Calculated properties

In experiments on InSb (zincblende, F-43m), the formation enthalpy is -30.5 kJ/mol, or -0.158 eV/atom (300 K). According to LDA, wurtzite indium antimonide (remark: doubtful: it includes the strain energy of another functional's geometry) has a ΔHf of -0.07 eV per atom.
According to PBE, Ag5 Mn1 V1 (Cm, no. 8) (remark: not the ground state; doubtful: it includes the strain energy of another functional's geometry) has a ΔHf of 0.26 eV per atom.
According to LDA, cubic Cs3Sb (Fm-3m) has a ΔHf of -0.47 eV per atom.
According to MACE-MPA-0 (machine-learned potential), Ge1 O6 Si1 Zr1 (P2, no. 3) has a ΔHf of -2.62 eV per atom.
At the PET-MAD-S 1.6 (machine-learned potential) level, Ge2 Sc2 Te5 (P-3m1, no. 164) (remark: doubtful: it includes the strain energy of another functional's geometry) shows a ΔHf of -0.77 eV per atom.
At the r2SCAN level, C1 Hf1 Nb1 Si1 (R3m, no. 160) shows a ΔHf of -0.61 eV per atom.
At the LDA level, Ge2 Ir1 Ni3 Si2 (Pm, no. 6) (remark: doubtful: it includes the strain energy of another functional's geometry) shows a ΔHf of -0.49 eV per atom.
At the PBE level, Fe2 Pt1 Sb8 V1 (P2/m, no. 10) shows a ΔHf of -0.12 eV per atom.
According to MACE-MPA-0 (machine-learned potential), Al2 Ga1 In1 S6 (R3, no. 146) has a ΔHf of -0.74 eV per atom.
At the rev-vdW-DF2 level, Mn2 Se1 Te1 (P4mm, no. 99) shows a ΔHf of -0.17 eV per atom.
At the revPBE level, Mn6PbGaC2 (P4/mmm) (remark: doubtful: it includes the strain energy of another functional's geometry) shows a ΔHf of 0.05 eV per atom.
At the LDA level, Mo1 S4 Sn1 (P3m1, no. 156) (remark: doubtful: it includes the strain energy of another functional's geometry) shows a ΔHf of -0.55 eV per atom.
According to LDA, Fe2 Ni1 Pt1 (Cmmm, no. 65) (remark: doubtful: it includes the strain energy of another functional's geometry) has a ΔHf of -0.03 eV per atom.
At the r2SCAN level, As3 In5 P2 (Imm2, no. 44) shows a ΔHf of -0.38 eV per atom.
At the PET-MAD-S 1.6 (machine-learned potential) level, CuAu-ordered InGaSb2 shows a ΔHf of -0.22 eV per atom.
Experiment gives MgO (Fm-3m) a formation enthalpy of -601.7 kJ/mol (298 K, coarse-crystalline). According to optB88-vdW, MgO (Fm-3m) has a ΔHf of -3.10 eV per atom.
According to PBE, PrNi12C6 (R-3m) has a ΔHf of 0.12 eV per atom.
According to MACE-MPA-0 (machine-learned potential), V6PtSi (Pm-3) has a ΔHf of -0.43 eV per atom.
According to PBE, Pd1 Pt1 Ti6 (P4/mmm, no. 123) has a ΔHf of -0.38 eV per atom.
In experiments on Ag0.5Au0.5 (alloy, Fm-3m), the formation enthalpy is -0.95 kcal/mol (solid solution). At the PBEsol level, AuAg (Pm-3m) (remark: doubtful: it includes the strain energy of another functional's geometry) shows a ΔHf of 0.02 eV per atom.
According to PBE, YSc4AlN6 (P4mm) (remark: doubtful: it includes the strain energy of another functional's geometry) has a ΔHf of -1.65 eV per atom.
According to r2SCAN, In4N3Sb (Pmm2) has a ΔHf of 0.07 eV per atom.
According to PBE, LaLuAl2O6 (R32) has a ΔHf of -3.26 eV per atom.
At the PBE level, Ag1 Al4 Ni2 Ru1 (R-3m, no. 166) shows a ΔHf of -0.49 eV per atom.
According to PBE, Co12 Fe5 Y2 (R-3m, no. 166) has a ΔHf of -0.10 eV per atom.
According to PBEsol, Rh1 Ru3 (P-6m2, no. 187) has a ΔHf of 0.00 eV per atom.
In the lab, LiHS (phase not stated) shows a formation enthalpy of -254.4 kJ/mol. According to PBE, LiHS (lithium hydrosulfide) (Ama2, no. 40) has a ΔHf of -0.78 eV per atom.
According to r2SCAN, Ag1 H1 S1 Sr1 (P4/nmm, no. 129) has a ΔHf of -0.94 eV per atom.
According to PBE, C1 Hf1 N1 Ti1 (R3m, no. 160) (remark: doubtful: it includes the strain energy of another functional's geometry) has a ΔHf of -1.31 eV per atom.
According to LDA, Cs1 Li1 Se2 (P63/mmc, no. 194) (remark: doubtful: it includes the strain energy of another functional's geometry) has a ΔHf of -0.70 eV per atom.
According to LDA, Ba2 Hg1 O4 Zn1 (P2, no. 3) (remark: doubtful: it includes the strain energy of another functional's geometry) has a ΔHf of -2.08 eV per atom.
According to PBE, Ca4BiNbS8 (C2/m) has a ΔHf of -1.28 eV per atom.